MgCrFe2B4 (Pmmm) / r2SCAN meta-GGA (remark: doubtful: it includes the strain energy of another functional's geometry) / energy of formation -0.20 eV/atom
Nb₄Te₇Se (Cm) / r2SCAN+rVV10 / energy of formation -0.58 eV/atom